Computed values

a-Ga-Zn-O (cation ratio Ga:Zn = 5:1), Ga atom (bonded to 4 O; to 5 O without the defect; 2.33 Å from the defect) at an O vacancy (charge +2; the missing O was bonded to 3 Ga; nearest metals Ga at 2.2 Å, Ga at 2.3 Å, Ga at 2.4 Å, Ga at 2.9 Å and Ga at 3.3 Å) by LAK on r²SCAN geometries (remark: such values missed their lab check; a learned potential made the glass) -> NQCC C_Q for Ga-71 12.4 MHz
amorphous In-Ga-Zn oxide (In:Ga:Zn = 1:4:1), Ga atom (bonded to 4 O; 3.72 Å from the defect) at an O vacancy (charge 0; the missing O was bonded to 1 In, 2 Ga and 1 Zn; nearest metals Ga at 1.5 Å, Zn at 1.8 Å, In at 2.3 Å, Ga at 2.8 Å and Zn at 3.1 Å) by LAK on r²SCAN geometries (remark: such values missed their lab check; a learned potential made the glass) -> NQCC C_Q for Ga-71 5.2 MHz